Computed values

1. Pd6GeSi2 (P-6): GGA-PBE formation energy from the elements -0.6 eV atom⁻¹
2. Ga4Sb3Bi (Pmm2): MACE-MPA-0 (machine-learned potential) formation energy from the elements -0.1 eV atom⁻¹
3. LuTaS4 (P-4m2): GGA-PBE formation energy from the elements -1.2 eV atom⁻¹
4. BaNi2GePb (I4mm): PET-OMat-S (machine-learned potential) formation energy from the elements -0.3 eV atom⁻¹
5. AlB3N4 (Imm2): r2SCAN+D3(BJ) formation energy from the elements -1.0 eV atom⁻¹
6. ordered Hf0.75Ti0.25O2 (Pmm2): GGA-PBEsol formation energy from the elements -3.4 eV atom⁻¹
7. MoReCo2P2 (Pmn2_1): PET-OMat-S (machine-learned potential) formation energy from the elements -0.5 eV atom⁻¹
8. EuCoNiBi2 (P4/nmm): PBE+U formation energy from the elements -0.2 eV atom⁻¹
9. TiGeSi2O8 (Immm): r²SCAN formation energy from the elements -2.7 eV atom⁻¹
10. 4Hb-tantalum disulfide: GGA-PBEsol (remark: doubtful: it includes the strain energy of another functional's geometry) formation energy from the elements -1.1 eV atom⁻¹ [lab value: TaS2 (phase not stated): formation enthalpy = -354 kJ/mol (298.15 K)]
11. CoZnO2 (P3m1): GGA-PBE (remark: not the ground state) formation energy from the elements -1.0 eV atom⁻¹
12. Mo6CuPt (Pm-3): GGA-PBE (remark: doubtful: it includes the strain energy of another functional's geometry) formation energy from the elements 0.0 eV atom⁻¹
13. ferroelectric orthorhombic zirconia: LAK (remark: doubtful: it includes the strain energy of another functional's geometry) formation energy from the elements -3.8 eV atom⁻¹ [lab value: ZrO2 (phase not stated): formation enthalpy = -258.2 kcal/mol (298 K)]
14. TaWMoP3 (P-6m2): GGA-PBE (remark: doubtful: it includes the strain energy of another functional's geometry) formation energy from the elements -0.7 eV atom⁻¹
15. Ba2HgZnO4 (P4/mmm): MACE-MPA-0 (machine-learned potential) formation energy from the elements -1.9 eV atom⁻¹
16. ordered Ge0.1Si0.9 (R3m): SCAN (remark: doubtful: it includes the strain energy of another functional's geometry) formation energy from the elements 0.0 eV atom⁻¹
17. Fe3NiP4 (Cm): GGA-PBE formation energy from the elements -0.4 eV atom⁻¹
18. GaAlAsSb (P3m1): GGA-PBE formation energy from the elements -0.3 eV atom⁻¹
19. InGa5Se6 (Cm): r2SCAN+D3(BJ) formation energy from the elements -0.7 eV atom⁻¹
20. HfZr2NbO8 (P-4m2): r²SCAN (remark: doubtful: it includes the strain energy of another functional's geometry) formation energy from the elements -3.5 eV atom⁻¹
21. IrCoAl2 (P4/mmm): SCAN (remark: doubtful: it includes the strain energy of another functional's geometry) formation energy from the elements -1.0 eV atom⁻¹
22. HfMoTi2O8 (C222): GGA-PBEsol formation energy from the elements -2.9 eV atom⁻¹
23. GeTe2O6 (P2_1/c): GGA-PBEsol (remark: doubtful: it includes the strain energy of another functional's geometry) formation energy from the elements -1.1 eV atom⁻¹
24. YGaN2 (Cm): r²SCAN (remark: doubtful: it includes the strain energy of another functional's geometry) formation energy from the elements -1.1 eV atom⁻¹